According to DFT (r2SCAN), CdHg2Zn2S5 in R3m (at 2 GPa) has an electron effective mass of 0.12 m0. At the hybrid DFT (HSE06) level, In4CsI5 in R-3m, #166 shows an electron effective mass of 0.40 m0. At the DFT (PBEsol) level, AlInZn3Se6 in R3, #146 shows an electron effective mass of 0.13 m0. At the DFT (r2SCAN) level, NaCsI2O6 in Pm, #6 shows an electron effective mass of 0.62 m0. According to DFT (PBEsol), lapieite (NiCuSbS3) (+0.5% biaxial strain parallel to (001)) (remark: doubtful: the gap is so narrow that the bands may be inverted) has an electron effective mass of 0.40 m0. At the SCAN level, CdPb5Se6 in C2/m, #12 (remark: doubtful) shows an electron effective mass of 0.19 m0. At the rev-vdW-DF2 level, C18H14O2S2 in P-1, #2 (at 4 gigapascals) (remark: doubtful) shows an electron effective mass of 0.90 m0. At the DFT (r2SCAN) level, K5Br4I in C2/m (on the lattice of Tl5Br4I) shows an electron effective mass of 0.38 m0. At the DFT (r2SCAN) level, CuKC2N2 in R-3m, #166 shows an electron effective mass of 0.92 m0. At the DFT (r2SCAN) level, TiKSe2 in C2/c, #15 (remark: doubtful) shows an electron effective mass of 1.95 m0. According to DFT (PBEsol), Al2BaB2O7 in Cmcm, #63 has an electron effective mass of 0.44 m0. According to DFT (r2SCAN), AlCu2BO4 in I-4, #82 has an electron effective mass of 0.42 m0. According to MGGAC, Al2SSe2 in I4_1md, #109 (uniaxial strain ∥ [110]: -3.6%, transverse dimensions constant) has an electron effective mass of 0.42 m0. At the hybrid DFT (HSE06) level, Al6P3AsSb2 in P3m1 shows an electron effective mass of 0.35 m0. According to DFT (PBEsol), Li3SbS3 in R-3 (+2% biaxial strain in the (0001) plane) has an electron effective mass of 0.82 m0. According to mBEEF, CdGe3Se2Te2 in R3m, #160 has an electron effective mass of 0.17 m0. At the DFT (r2SCAN) level, GaPb2BaO4F in I4/mcm, #140 shows an electron effective mass of 0.33 m0. According to r2SCAN+D3(BJ), C5H5Cl3Ti in P2_1/m, #11 (at 2 gigapascals) (remark: doubtful) has an electron effective mass of 3.51 m0. According to DFT (r2SCAN), IrN2 in P21/c (-1.5% biaxial strain in the (100) plane) has an electron effective mass of 1.67 m0. According to DFT (r2SCAN), Bi3SbO2S4 in Cm (at 4.5 GPa) has an electron effective mass of 0.27 m0. According to rev-vdW-DF2, AlSbSe in P2_1/m, #11 (in the unit cell of AlAsSe) has an electron effective mass of 0.61 m0. At the DFT (PBEsol) level, Cd4PbSe5 in Imm2, #44 shows an electron effective mass of 0.61 m0. At the optB88-vdW level, chalcopyrite copper gallium telluride in I-42d, #122 (uniaxial strain ε = +3% along [100]) (remark: doubtful: the gap is so narrow that the bands may be inverted) shows an electron effective mass of 0.04 m0. According to DFT (r2SCAN), BiNa5O5 in C2/m, #12 has an electron effective mass of 0.42 m0.